{"compound": "orthorhombic MnFe2Ni3", "space_group": "Pmmm", "system": "-3.6% biaxial strain in the (100) plane, other dimensions held", "method": "GGA-PBEsol", "remark": "doubtful", "energy relative to the unstrained cell [meV/atom]": 46.16}
{"compound": "trigonal RuCoPtSi6", "space_group": "P3m1", "method": "PET-OMat-S (machine-learned potential)", "shear modulus (Hill average) [GPa]": 39.34, "Young's modulus (Hill average) [GPa]": 108.9, "elastic constant C11 [GPa]": 204.0, "elastic constant C12 [GPa]": 115.5, "elastic constant C13 [GPa]": 143.0, "elastic constant C33 [GPa]": 202.2}
{"compound": "zirconium disulphide", "system": "2D sheet", "method": "HSE", "calculated band gap [eV]": 1.92}
{"compound": "rhombohedral YSc2Al2N5", "space_group": "R3m", "system": "-3% biaxial strain in the (0001) plane", "method": "GGA-PBE", "remark": "doubtful: the gap is so narrow that the bands may be crossed or inverted", "calculated smallest direct gap [eV]": 0.769}